Formula & Method & Remark & Result \\
\hline
In0.125Al0.5625Ga0.3125N/AlN on GaN(0001) & HSE06 + SOC & this method failed a lab check: barrier for holes & valence band offset ΔEv (positive if lower in AlN) 0.195 eV \\
LaxY1−xInO3 (x = 0.5)/PbHfxTi1−xO3 (x = 0.75) interface, pseudomorphic on La0.5Y0.5InO3(001) & a dielectric-dependent hybrid + SOC & - & valence band offset ΔEv (positive if lower in PbHf0.75Ti0.25O3) -0.600 eV; calculated Eg(La0.5Y0.5InO3) 4.759 eV; calculated Eg(PbHf0.75Ti0.25O3) 3.253 eV \\
KTaO3/K0.5Ag0.5Ta0.75Nb0.25O3 interface, pseudomorphic on KTaO3(001) & a dielectric-dependent hybrid + SOC & - & valence band offset ΔEv (positive if lower in K0.5Ag0.5Ta0.75Nb0.25O3) -0.324 eV; calculated Eg(KTaO3) 3.775 eV; calculated Eg(K0.5Ag0.5Ta0.75Nb0.25O3) 3.218 eV \\
In0.1875Al0.375Ga0.4375N/GaN interface, pseudomorphic on ZnO(0001) & HSE06 + SOC & this method failed a lab check: barrier for holes & valence band offset ΔEv (positive if lower in GaN) -0.162 eV \\
β-Al0.25In0.25Ga1.5O3/β-Ga2O3 interface, pseudomorphic on β-In0.25Ga1.75O3(010) & a dielectric-dependent hybrid + SOC & this method failed a lab check: barrier for holes & valence band offset ΔEv (positive if lower in β-Ga2O3) -0.013 eV \\
SrxPb1−xHfO3 (x = 0.5)/KTaO3 interface, pseudomorphic on KNbO3(001) & a dielectric-dependent hybrid + SOC & - & valence band offset ΔEv (positive if lower in KTaO3) 0.956 eV; calculated Eg(Sr0.5Pb0.5HfO3) 3.891 eV; calculated Eg(KTaO3) 3.755 eV \\
LaGaxSc1−xO3 (x = 0.25)/SrTiO3 interface, pseudomorphic on SrTiO3(001) & a dielectric-dependent hybrid + SOC & - & valence band offset ΔEv (positive if lower in SrTiO3) -0.194 eV; calculated Eg(LaGa0.25Sc0.75O3) 6.405 eV; calculated Eg(SrTiO3) 3.447 eV \\
LaScO3/Ba0.5Pb0.5Sn0.5Ti0.5O3 interface, pseudomorphic on NdScO3(001) & a dielectric-dependent hybrid + SOC & - & valence band offset ΔEv (positive if lower in Ba0.5Pb0.5Sn0.5Ti0.5O3) -0.290 eV; calculated Eg(LaScO3) 6.184 eV; calculated Eg(Ba0.5Pb0.5Sn0.5Ti0.5O3) 4.082 eV \\
LaAlO3/LaAlxGa1−xO3 (x = 0.5) interface, pseudomorphic on LaAl0.5Ga0.5O3(001) & a dielectric-dependent hybrid + SOC & - & valence band offset ΔEv (positive if lower in LaAl0.5Ga0.5O3) 0.141 eV; calculated Eg(LaAlO3) 5.509 eV; calculated Eg(LaAl0.5Ga0.5O3) 6.206 eV \\
β-Ga2O3/β-Al0.5In0.25Ga1.25O3 on β-Ga2O3(001) & a dielectric-dependent hybrid + SOC & this method failed a lab check: barrier for holes & valence band offset ΔEv (positive if lower in β-Al0.5In0.25Ga1.25O3) -0.067 eV \\
CaTiO3/KxNa1−xTaO3 (x = 0.5) interface, pseudomorphic on AgTaO3(001) & a dielectric-dependent hybrid + SOC & - & valence band offset ΔEv (positive if lower in K0.5Na0.5TaO3) 0.252 eV; calculated Eg(CaTiO3) 3.793 eV; calculated Eg(K0.5Na0.5TaO3) 3.979 eV \\
β-Al0.25In0.25Ga1.5O3/β-(AlxGa1−x)2O3 (x = 0.125) interface, pseudomorphic on β-Ga2O3(−201) & a dielectric-dependent hybrid + SOC & this method failed a lab check: barrier for holes & valence band offset ΔEv (positive if lower in β-Al0.25Ga1.75O3) 0.104 eV \\